compound & symmetry & system & functional & remark & result \\
\hline
orthorhombic Sc6AlN7 & Immm & hafnium substitutional on scandium (Hf_Sc) (site 2 of 3), dopant: Hf, 16.7% & rSCAN & - & theoretical largest gap near EF 0.383 eV; theoretical electronic gap between occupied and empty levels 0.000 eV \\
orthorhombic Sc6Au5Ag (010) & Cmmm & film thickness 7.2 Å & HSE06 hybrid DFT & - & theoretical energy band gap 0.00 eV \\
trigonal Si3CGe2 & P3m1 & neutral germanium vacancy (V_Ge) (site 2 of 2), simulation box of 24 atoms & DFT (PBEsol) & - & near-Fermi-level density of states (DOS, window half-width ≈ 0.4 eV) 0.257 states/eV per atom \\
orthorhombic ZrPd2Cu (100) & Pmmn & film thickness 6.8 Å & r2SCAN meta-GGA & - & near-Fermi-level density of states (DOS, window half-width ≈ 0.2 eV) 0.315 states/eV per atom \\
Ti3Pd4In2 & P-3m1 & - & r2SCAN meta-GGA & - & ΔEf -0.57 eV/atom \\
Sb4SSeTe4 & Cm & - & HSE06@PBE & - & theoretical energy band gap 0.69 eV \\
trigonal ScGa2Al3N6 & P3m1 & oxygen substitutional on nitrogen (O_N) (site 4 of 6), sublattice concentration 1/18 & r2SCAN+rVV10 & - & ΔE_sub -0.57 eV \\
monoclinic LuBiO4 & C2/c & neutral lutetium vacancy (V_Lu), simulation box of 24 atoms & SCAN+rVV10 & - & net spin magnetic moment per cell 3 μ_B; maximum local spin moment 0.702 μ_B \\
V6WMo & P4/mmm & neutral V vacancy (site 3 of 3), 32-atom cell, from the pure elements & r2SCAN meta-GGA & - & formation energy E_f 2.98 eV \\
orthorhombic Ni5Ge (010) & Cmmm & film thickness 10.4 Å & HISS & doubtful: it includes the strain energy of another functional's geometry & surface energy γ 1.45 J m⁻² \\
tetragonal Sc2InS4 & I4_1/amd & - & HSE06 hybrid DFT & - & near-Fermi-level density of states (DOS, window half-width ≈ 0.4 eV) 0.281 states/eV per atom \\
MgSc2Zr & P4/mmm & Hf substituting for Zr, 1 in 8 & DFT (PBEsol) & - & near-Fermi-level density of states (DOS, window half-width ≈ 0.4 eV) 1.087 states/eV per atom \\
orthorhombic ordered In0.2Ga0.8P0.8As0.2 & Imm2 & magnesium substitutional on gallium (Mg_Ga) (site 3 of 4), sublattice concentration 1/12 & PET-OMat-S (machine-learned potential) & - & ΔE_sub 0.24 eV \\
tetragonal Nb4Mo (100) & I4/m & film thickness 10.9 Å & DFT (PBEsol) & - & electron work function 3.96 eV \\
tetragonal ordered MgSe0.8Te0.2 (100) & I-4m2 & film thickness 6.4 Å & HSE12s & doubtful: it includes the strain energy of another functional's geometry & surface energy γ 0.48 J m⁻² \\
hexagonal Ti4InN2S & P-6m2 & neutral sulfur vacancy (V_S), simulation box of 32 atoms & r2SCAN meta-GGA & - & average outward displacement of the defect's nearest neighbors 0.013 Å; max. displacement of host atoms 0.036 Å \\
trigonal ordered Si1.5Sn0.5C & P3m1 & boron substitutional on carbon (B_C) (site 2 of 4), sublattice concentration 1/12 & HSE06 hybrid DFT & doubtful: it includes the strain energy of another functional's geometry & ΔE_sub -1.14 eV \\
ZrRu2Sn & Fm-3m & Al substituting for Sn, 1 in 8 & rev-vdW-DF2 & - & near-Fermi-level density of states (DOS, window half-width ≈ 0.4 eV) 0.345 states/eV per atom \\
tetragonal CaNi4Sn2 (101) & I4/mcm & film thickness 13.6 Å & CHGNet 0.3.0 (machine-learned potential) & - & surface energy γ 0.91 J m⁻² \\
hexagonal TiCrAlC (11-20) & P-6m2 & film thickness 4.4 Å & r2SCAN+rVV10 & - & electron work function 3.74 eV \\
triclinic MgZn5SeTe5 & P1 & bismuth substitutional on zinc (Bi_Zn) (site 1 of 5), sublattice concentration 1/10 & r2SCAN meta-GGA & - & lattice parameter a 4.320 Å; b 7.221 Å; lattice parameter c 11.49 Å; average of the 4 shortest interatomic distances from the doping site 3.045 Å; ΔV/V (per-atom volumes) 3.464 % \\
Hf2FeCu & P4/mmm & - & HSE12 & - & near-Fermi-level density of states (DOS, window half-width ≈ 0.2 eV) 0.504 states/eV per atom; degree of spin polarisation around EF -20.72 %; maximum local spin moment 2.081 μ_B \\
SrSiO3 & Pm-3m & Bi substituting for Si, 1 in 8 & DFT (PBEsol) & doubtful: the cell isn't fully relaxed & theoretical largest gap near EF 3.430 eV; theoretical electronic gap between occupied and empty levels 0.000 eV \\
tetragonal WCo2Ni & I-4m2 & - & vdW-DF-cx & - & theoretical energy band gap 0.00 eV \\